DFT results

1. (1 1 0)-oriented Mg4GaSn5 surface in P4/mmm, tetragonal, 4.7 Å film: GGA-PBEsol work function 4.16 eV
2. HfPtGe in Pnma, orthorhombic, neutral Pt self-interstitial, 24-atom cell: GGA-PBEsol computed gap between filled and empty levels 0.000 eV
3. AlPSiS, neutral Si-on-Al antisite in a sheet, 48-atom cell: HSE12s (remark: doubtful) ionization energy 4.34 eV
4. MgCu2SiTe4 in Pmn21, orthorhombic: r²SCAN energy of formation -0.34 eV/atom
5. Pt7Ni5 in P2/m, neutral Pt vacancy (next to 5 Ni and 7 Pt), 24-atom cell: OFR2 density of states within about 0.4 eV of the Fermi level 1.358 states/eV per atom, spin polarisation near the Fermi level -39.80 %, net spin moment of the cell 11.86 μB, largest spin moment on one atom 0.871 μB
6. ordered In0.25Al0.75Sb in P1, triclinic: HSE hole mass (harmonic mean over directions) 0.188 m_e
7. Hf2PdH2 in I4/mmm, tetragonal: r²SCAN density of states within about 0.4 eV of the Fermi level 0.577 states/eV per atom
8. Ti2Co4Al3 in P-3m1, trigonal, neutral antisite Ti on the Co sublattice (8-fold site), 36-atom cell, from the pure elements: DFT-LDA (remark: doubtful: it includes the strain energy of another functional's geometry) defect formation energy 1.15 eV
9. Ga2AlBAs4 in R3m, rhombohedral, neutral B vacancy, 72-atom cell, from the pure elements: optPBE-vdW (remark: doubtful: it includes the strain energy of another functional's geometry) defect formation energy -0.02 eV
10. Pb3CdSSe3 in Cm, monoclinic: SevenNet-0 (machine-learned potential) volume 27.7 Å³/atom
11. A15 Mo3Al in Pm-3n, cubic: r²SCAN+D3(BJ) density of states within about 0.4 eV of the Fermi level 0.417 states/eV per atom
12. MnHfAs2 in P-3m1, trigonal: HSE (remark: doubtful) energy of formation -0.82 eV/atom
13. Nb6MoRu in I4/mmm, Au substituting for Ru, 1 in 4: HSE12s density of states within about 0.4 eV of the Fermi level 0.593 states/eV per atom
14. HfTaNb2S8, sheet: GGA-PBEsol density of states within about 0.4 eV of the Fermi level 0.363 states/eV per atom
15. SrZn2Al2 in I4/mmm, tetragonal: r²SCAN volume 20.3 Å³/atom
16. (1 0 0)-oriented NbNiSi surface in P4/nmm, tetragonal, 7.1 Å film: DFT-LDA (remark: doubtful: it includes the strain energy of another functional's geometry) surface energy 3.08 J/m2
17. CoPtCu in I4mm: PET-OMat-S (machine-learned potential) shear modulus (Hill average) 82.55 GPa, Young's modulus (Hill average) 214.9 GPa, elastic constant C11 321.8 GPa, elastic constant C12 94.68 GPa, elastic constant C13 147.3 GPa, elastic constant C33 213.2 GPa
18. TaCoSi in Pnma, orthorhombic, neutral antisite Co on the Ta sublattice, 24-atom cell: TM density of states within about 0.4 eV of the Fermi level 0.560 states/eV per atom, spin polarisation near the Fermi level 1.46 %, net spin moment of the cell 2.319 μB, largest spin moment on one atom 1.362 μB
19. Ca2Bi2O7 in Imma, As substituting for Bi (site 1 of 2), 1 in 8: GGA-PBEsol substitution energy -1.31 eV
20. β-SnB4O7, Ga replacing B (site 1 of 2), 1 in 16: HSE computed widest gap near the Fermi level 4.797 eV, computed gap between filled and empty levels 4.797 eV
21. Fe8S4Te3Se in I4mm: rev-vdW-DF2 energy of formation -0.35 eV/atom
22. Mg7ZnO8 in P4/mmm, Ag substituting for Mg (site 4 of 4), 1 in 28: r²SCAN net spin moment of the cell 1 μB, largest spin moment on one atom 0.423 μB
23. AuAl in P4/nmm, tetragonal: GGA-PBEsol energy of formation -0.41 eV/atom; vs observed: AuAl (phase not stated): formation enthalpy = -77.4 kJ/mol (assumed ordered)
24. (1 1 0)-oriented Nb5Ru3 surface in P4/mmm, tetragonal, 4.5 Å film: HSE density of states within about 0.2 eV of the Fermi level 0.805 states/eV per atom
25. (0 0 1)-oriented rutile HfO2 surface in P42/mnm, tetragonal, 4.8 Å film: HSE06@PBE computed band gap 4.11 eV; vs observed: bulk HfO2 (phase not stated): band gap = 5.68 eV
26. (1 1 0)-oriented Ti3Pd2 surface in P4/mmm, tetragonal, 4.0 Å film: r²SCAN+rVV10 work function 4.05 eV
27. LaRu in P63/mmc, hexagonal, neutral Xe interstitial, 32-atom cell: GGA-PBEsol (remark: doubtful) density of states within about 0.4 eV of the Fermi level 0.673 states/eV per atom
28. (10-10)-oriented V6Au surface in R-3, rhombohedral, 9.7 Å film: r²SCAN surface energy 2.51 J/m2
29. AgCu4AuSn2 in Amm2, orthorhombic, neutral antisite Cu on the Au sublattice, 32-atom cell: r²SCAN+SOC density of states within about 0.4 eV of the Fermi level 0.257 states/eV per atom
30. SrCaPdNiAs4 in P1, triclinic: DFT-LDA density of states within about 0.4 eV of the Fermi level 0.386 states/eV per atom
31. (1 0 0)-oriented Au3Cu7 surface in C2/m, monoclinic, 13.3 Å film: HSEsol (remark: doubtful) density of states within about 0.2 eV of the Fermi level 0.196 states/eV per atom
32. RaMnN3 in Cmcm, orthorhombic: GGA-PBEsol lattice constant a 4.191 Å, lattice constant b 12.58 Å, lattice constant c 5.704 Å